Calculated properties

orthorhombic IrGe [No. 62]
functional: r2SCAN
theoretical density: 14.07 g cm⁻³
energy relative to competing phases: -15 meV per atom
cohesive energy of the solid: 5.84 eV atom⁻¹
electronic density of states at the Fermi level N(E_F): 0.52 per eV per atom